crystal; symmetry; system; method; remark; result
lone Nb adatom at a step of Ta(110) whose edge runs along a close-packed row; -; -; PBEsol; -; "first-neighbor distance to Ta at the foot of the step 2.56 Å; adatom Bader charge at the step's foot -0.07 e; absolute Hirshfeld spin moment at the foot of the step 0.00 μ_B"
O at an interstitial site in a-InGaZnO4; -; at a site where it rests at charge 0 as a peroxide ion, with O bonded to Ga at 1.94 Å, Ga at 2.32 Å, and O bonded to Ga at 1.89 Å, Zn at 2.27 Å, Zn at 2.36 Å, Fermi level at the conduction band minimum, against ½O2; DD-PBE0; "a learned potential made the glass; not checked against measurements, and a related check on crystals missed; a single hole may be bound too weakly; one site in one model"; charged-state formation energy (q = -1) 0.16 eV
amorphous multicomponent oxide with In, Ga and Zn cations in a mole ratio of 2:1:2; -; "O atom (bonded to 1 In and 3 Zn; 3.85 Å from the defect) at two interstitial H from a split H2 (charge 0; as one H on metal and a hydroxyl; the metals nearest to either H are In at 1.9 Å, Zn at 2.4 Å, Zn at 2.4 Å, Zn at 2.5 Å and Zn at 2.5 Å)"; LAK on r2SCAN geometries; "such values missed their lab check; a learned potential made the glass"; NQCC C_Q for ¹⁷O -3.37 MHz
methyl-terminated OSG (SiCOH) with Me/Si = 1.0 (Si22C22O33H66 cell); -; reaction Si-O + H2S → Si-SH + H-O of one molecule with one Si-O bond, for the bond with the lowest-energy transition state found; r2SCAN on r2SCAN+rVV10 geometries; "barely checked against measurements; the glass is a bond-switching model; probably about 0.2 eV too low, to judge by coupled cluster on molecules"; transition-state energy above the molecule's lowest state beside the bond 1.78 eV
amorphous indium zinc oxide with an atomic In:Zn ratio of 1:5; -; O atom (neighbours Zn at 1.94 Å (which has 4 O), Zn at 2.04 Å (4 O), Zn at 2.05 Å (5 O), In at 2.06 Å (5 O)), defect-free, melt-quenched sample 4, broadened by 1 eV, energy scale aligned to the experimental peak of ZnO; r2SCAN with half a core hole; "such values missed their lab check; a learned potential made the glass"; "onset energy of the oxygen K-edge NEXAFS spectrum at the 0.25 Mb level 531.38 eV; O K-edge XAS intensity-weighted average energy (IWAE, 528–548 eV) 538.80 eV; 1st peak energy in O K-XANES (of 4 peaks) 532.9 eV; O K-edge absorption peak energy (2nd of 4 peaks) 535.3 eV; photon energy at the 3rd of 4 O K-edge absorption maxima 537.9 eV; 4th peak energy in O K-XANES (of 4 peaks) 541.2 eV"
aluminum nitride; -; calcium substituting for aluminum paired with a vacant nitrogen site, overall spin moment 1 μB when the defect charge is +1, 0 μB when it is 0; DD-r2SCAN; -; "offset ΔQ of the potential energy curve minima for charge states +1 and 0 3.48 amu^½ Å; maximum atomic displacement between charge states +1 and 0 0.54 Å"
Cu at the coherent twin boundary of a Σ3 (111)[1-10] symmetric tilt bicrystal of fcc Al; -; taking the place of aluminum atoms, 7.24 solute atoms per square nanometre; r2SCAN; the solute's site lies off the boundary plane; "shortest copper-aluminum distance 2.68 Å; min. Cu-Cu interatomic distance, d_min 2.82 Å; segregation-induced normal expansion of the grain boundary, relative to the undecorated boundary -0.16 Å"
silicon; -; substitutional sulfur, charge +1, spin 1/2, about Td symmetry, nucleus: Si with 4 Si at 2.35 to 2.36 Å, 3.86 Å from the atom with the most spin, mean of 12 alike; PBEsol on HSE06 geometries; -; spin-up minus spin-down electron count in the atom's Voronoi cell 0.006 electrons
amorphous indium gallium oxide with an atomic In:Ga ratio of 1:1; -; In atom (bonded to 5 O at 2.06 to 2.18 Å), pristine structure from quench run 6; r2SCAN with semicore states; "such values missed their lab check, which had only other elements; a learned potential made the glass"; ¹¹⁵In quadrupolar coupling constant C_Q 459 MHz
gas-phase dissociative ionization e⁻ + NbCl4(OtBu) → NbCl3(OtBu)⁺ + Cl + 2 e⁻; -; -; r2SCAN-D4//ωB97X-D3(BJ); not checked against measurements; Eth (thermochemical, 0 K) 9.95 eV
baddeleyite (zirconium oxide); -; germanium substituting for zirconium paired with magnesium substituting for zirconium, charge -2, atom: Mg with 7 O at 2.09 to 2.65 Å, part of the defect; r2SCAN; -; ground-state q_Bader(Mg) 1.72 e
tetragonal P42/nmc ZrO2 with Ho substituting 6.25% of the cation sites and charge-compensating vacancies on 1.56% of the O sites; -; fully relaxed, single Zr30Ho2O63 SQS; LDA; not checked against measurements; tr(ε∞)/3 5.52
gallium(III) nitride; -; cadmium substituting for gallium paired with a fluorine interstitial defect, charge -1, spin 1/2, about C1 symmetry, nucleus: Ga with 4 N at 1.96 to 2.02 Å and 1 F at 1.99 Å, 2.02 Å from the atom with the most spin; PBEsol on HSE06 geometries; the isotropic part lacks core polarization; "Fermi contact term for ⁶⁹Ga -51.1 MHz; axial hyperfine coupling constant b of ⁶⁹Ga (with A∥ = a + 2b) -1.25 MHz"
α-cristobalite SiO2(101) with 4.9 NH2 per nm²; -; band of the N-H stretch of weakly hydrogen-bonded NH2 bonded to Hf and Si (one mode per cell) at the reacting site after the step N-H* + HfCl4 → N-HfCl3* + HCl, 1.6 nm² cell; rev-vdW-DF2; "one of several forms of this termination; the product may have lower forms"; avg. bond length (stretching bonds) 1.034 Å
magnesium aluminum oxide spinel; -; scandium substituting for magnesium, growth conditions chosen to minimise the dopant's formation energy, chemical potentials of -1.53 eV (Sc) and -0.82 eV (Mg) referenced to the elements; r2SCAN with HSE06 band edges; not checked against measurements; "defect formation energy at the valence band maximum (q = +1) -4.18 eV; E_form (EF at midgap) -0.59 eV"
SiH4 adsorbed on Ni/Si-terminated NiSi(111) precovered with 1.3 iPr-amd per nm²; -; 1.54 nm² cell, iPr-amd: N,N'-diisopropylacetamidinate; rev-vdW-DF2; "this method missed its lab check on clean surfaces; an adsorbed state may be short-lived"; adsorption energy E_ads (negative = bound) -0.33 eV
Pd; Fm-3m; F migration by the interstitial mechanism; RPBE on rescaled r2SCAN geometries; "not checked against measurements; run without spin, though r2SCAN would give the crystal moments"; "activation barrier for 3D migration neglecting zero-point vibrational energy 0.21 eV; migration energy Em for three-dimensional diffusion including r2SCAN ZPE 0.20 eV"
CaAu2; Imma; (111) top surface, current in that plane and perpendicular to [1-10], single crystal with fully diffuse surfaces; r2SCAN + a Boltzmann size-effect model; "not checked against measurements; its bulk resistivity comes from a calculation that missed its lab check"; "electrical resistivity at T = 295 K for a square cross-section interconnect line with 5 nm width 40.5 μΩ-cm; electrical resistivity at T = 295 K for a square cross-section interconnect line with 10 nm width 26.4 μΩ-cm; electrical resistivity at T = 295 K for a square cross-section interconnect line with 20 nm width 19.1 μΩ-cm"
4H-SiC; P63mc; Sc on Si's site next to interstitial F, 4H polytype, charge +1, spin 1/2, on the quasi-cubic site of Si, about Cs symmetry, nucleus: C with 4 Si at 1.87 to 1.90 Å, 2.75 Å from the atom with the most spin, mean of 2 alike; HSE06; -; "¹³C hyperfine tensor eigenvalue with the smallest absolute value 7.10 MHz; A(¹³C) principal value (second largest in magnitude) 7.24 MHz; largest-magnitude principal value of the ¹³C hyperfine tensor 26.4 MHz; core spin-polarisation contribution to the ¹³C Fermi contact term -6.73 MHz"
amorphous indium gallium oxide with an atomic In:Ga ratio of 1:5; -; "O atom (bonded to 3 Ga; 3.41 Å from the defect) at an O vacancy (charge 0; the missing O was bonded to 3 Ga; nearest metals Ga at 1.4 Å, Ga at 1.7 Å, Ga at 2.8 Å, Ga at 3.1 Å and Ga at 3.3 Å)"; HSE06 on r2SCAN geometries; "such values missed their lab check; a learned potential made the glass; includes a lasting rearrangement of the glass"; NQCC C_Q for ¹⁷O 3.55 MHz
atomically adsorbed chlorine on N-covered CoSi2(111) (Si-terminated, initial N coverage 5.4 per nm²); -; lateral cell area: 1.12 nm²; rev-vdW-DF2; "the surface itself rearranges; the layer rearranges into a lower form than its reference; may include a further rebuilding of the surface; the layer is metastable"; "net Bader charge of the adsorbate -0.72 e; work function shift upon adsorption 0.20 eV; maximum harmonic vibrational wavenumber of the adsorbate 310 1/cm"
formation of 2 H* from surface-bound H2 on the (111) facet of Ir with CO already adsorbed at an areal density of 7.8 nm⁻²; -; lateral cell area: 1.03 nm²; rev-vdW-DF2; not checked against measurements; reaction energy for separately adsorbed reactants and products -0.71 eV
amorphous gallium zinc oxide with an atomic Ga:Zn ratio of 5:1; -; "O atom (bonded to 3 Ga; 3.62 Å from the defect) at interstitial H (charge -1; as a hydroxyl; nearest metals Ga at 2.5 Å, Ga at 2.5 Å, Ga at 2.5 Å, Zn at 2.6 Å and Ga at 3.2 Å)"; HSE06 on r2SCAN geometries; "such values missed their lab check; a learned potential made the glass; metals trap two of the electrons"; NQCC C_Q for ¹⁷O 6.36 MHz
transition state for diffusion of O into the Ru/Si-terminated CsCl-type RuSi(110) surface; -; the weakest-bound atom of a 9.6 O atoms/nm² adlayer (7 per cell), others kept on the surface, between its most stable site within 2.15 Å below the surface and that 2.15–4.3 Å deep; rev-vdW-DF2; "the layer reconstructs the surface, and other reconstructions may be lower; a whole plane shifted sideways, so it may depend on the slab's size; the saddle leads to a state with another adatom moved"; "Δz of O from the topmost clean-surface atoms (positive outward) -1.81 Å; distance between O and the closest Si atom 1.70 Å; distance between O and the closest Ru atom 1.98 Å; nearest-neighbor O–O distance between this atom and the rest of the layer 3.23 Å; net Bader charge of O -1.28 e"